First-principles data

1. Ca7FeHf6N14 [P-1, no. 2]: DFT (r2SCAN) volume per atom 12.8 Å³ per atom
2. B4Cd2Hf3 [P-3m1, no. 164]: DFT (r2SCAN) theoretical E_gap 0.00 eV
3. Cu2KPS4 [Pmn2_1, no. 31]: hybrid DFT (HSE06) theoretical E_gap 2.64 eV
4. As4B5P [R3m, no. 160]: HSE06+D3 theoretical direct band gap 3.35 eV, theoretical fundamental gap including spin–orbit effects 1.73 eV, mass per unit volume 5.00 g/cc, energy relative to competing phases 14 meV/atom